Computed values

Within r2SCAN+rVV10, a neutral H interstitial in Nb2RuSi2 (C2/m) (30-atom cell, from the pure elements) is found to have a formation enthalpy of -0.36 eV.
A neutral N vacancy (site 2 of 2) in MoNCl3 (P-1) (40-atom cell, from the pure elements) was studied in r2SCAN+rVV10, where its formation enthalpy equals 0.82 eV.
Neutral mercury on the palladium site (11-fold site) in As1 Hg1 Pd5 (P4/mmm) (28-atom supercell, elemental reference states) was studied in DFT (PBEsol), where its formation enthalpy equals 0.69 eV.
Within r2SCAN+SOC, a neutral vacancy on the carbon sublattice (next to 6 Zr) in C2 Hf2 N3 Zr3 (Cm) (30-atom supercell, elemental reference states) (remark: doubtful: it includes the strain energy of another functional's geometry) is found to have a formation enthalpy of 1.96 eV.
Neutral tantalum on the niobium site (site 2 of 2) in C3 Nb1 Ta1 V1 (P3m1) (48-atom supercell, elemental reference states) was studied in BEEF-vdW (remark: doubtful: it includes the strain energy of another functional's geometry), where its formation enthalpy equals -0.10 eV.
Within r2SCAN+rVV10, neutral calcium on the manganese site in Ca1 Mn1 O4 Sr1 (I4mm) (28-atom supercell, elemental reference states) is found to have a formation enthalpy of 4.34 eV.
Within r2SCAN meta-GGA, a neutral vacancy on the palladium sublattice in pyrite-type PdN2 (Pa-3) (48-atom simulation cell, Pd-rich chemical potentials) (remark: doubtful) is found to have a formation enthalpy of -0.25 eV.
A neutral vacancy on the antimony sublattice (site 2 of 2) in Al5 As5 In2 Sb2 (Cm) (42-atom supercell, elemental reference states) was studied in TM (remark: doubtful: it includes the strain energy of another functional's geometry), where its formation enthalpy equals 3.14 eV.
A neutral vacancy on the nickel sublattice in Fe5 Ni1 Pt2 (Pbam) (32-atom supercell, elemental reference states) was studied in BEEF-vdW (remark: doubtful: it includes the strain energy of another functional's geometry), where its formation enthalpy equals 1.68 eV.
Neutral zinc on the bismuth site in As1 Bi1 Sr2 Zn1 (P2_1/m) (30-atom supercell, elemental reference states) was studied in r2SCAN meta-GGA, where its formation enthalpy equals 2.39 eV.
Within WC, a neutral vacancy on the zirconium sublattice in Ge2 Ti1 Zr2 (P4/mbm) (30-atom supercell, elemental reference states) (remark: doubtful: it includes the strain energy of another functional's geometry) is found to have a formation enthalpy of 3.68 eV.
Within PET-OMat-S (machine-learned potential), neutral zirconium on the silver site (12-fold site) in Ag2 In1 Zr1 (P4mm) (32-atom supercell, elemental reference states) is found to have a formation enthalpy of 0.07 eV.
Neutral carbon in an interstitial position in Sr1 Zn1 (Pnma) (32-atom simulation cell, Sr-rich chemical potentials) was studied in PBEsol+D3(BJ) (remark: doubtful: it includes the strain energy of another functional's geometry), where its formation enthalpy equals 1.63 eV.
A neutral vacancy on the zirconium sublattice in Hf1 Se3 Te1 Zr1 (P-3m1) (36-atom supercell, elemental reference states) was studied in r2SCAN+D3(BJ) (remark: doubtful), where its formation enthalpy equals 5.31 eV.
Within vdW-DF3-opt2, a neutral Sn vacancy (site 2 of 2) in TaSn4Se10 (P-3m1) (45-atom cell, from the pure elements) (remark: doubtful: it includes the strain energy of another functional's geometry) is found to have a formation enthalpy of 2.45 eV.
Within PET-OMAD-S+D3(BJ) (machine-learned potential), a neutral vacancy on the selenium sublattice (site 1 of 5) in Ga8 S2 Se5 Te1 (P3m1) (48-atom supercell, elemental reference states) is found to have a formation enthalpy of 2.57 eV.
A neutral vacancy on the oxygen sublattice in Al1 O1 Zr3 (Cmcm) (30-atom supercell, elemental reference states) was studied in r2SCAN meta-GGA, where its formation enthalpy equals 6.11 eV.
Within DFT-LDA, a neutral native selenium interstitial in Mg2 Se1 Te1 (R3m) (52-atom supercell, elemental reference states) (remark: doubtful: it includes the strain energy of another functional's geometry) is found to have a formation enthalpy of 0.60 eV.
A neutral vacancy on the tantalum sublattice (next to 14 Ta) in a sheet of Se2 Ta5 (28-atom simulation cell, Se-rich chemical potentials) was studied in AM05 (remark: doubtful: it includes the strain energy of another functional's geometry), where its formation enthalpy equals 4.42 eV.
A neutral vacancy on the selenium sublattice in Nb1 S6 Se2 W3 (P-6m2) (36-atom supercell, elemental reference states) was studied in HSE06 hybrid DFT (remark: doubtful: it includes the strain energy of another functional's geometry), where its formation enthalpy equals 2.00 eV.
A neutral vacancy on the silicon sublattice (site 1 of 7) in Ge9 Si7 (Cm) (48-atom simulation cell, Si-rich chemical potentials) was studied in r2SCAN meta-GGA, where its formation enthalpy equals 3.17 eV.
Within DFT-LDA, a neutral Cu-on-Sc antisite in Mg2ScCu (P4mm) (32-atom cell, from the pure elements) (remark: doubtful: it includes the strain energy of another functional's geometry) is found to have a formation enthalpy of 1.17 eV.
A neutral native cadmium interstitial in ilmenite CdSnO3 (40-atom supercell, elemental reference states) was studied in AM05 (remark: doubtful: it includes the strain energy of another functional's geometry), where its formation enthalpy equals 2.77 eV.
A neutral Sn vacancy (3-fold site) in Sn4Bi2P (R-3m) (28-atom cell, from the pure elements) was studied in OFR2 (remark: doubtful: it includes the strain energy of another functional's geometry), where its formation enthalpy equals 0.75 eV.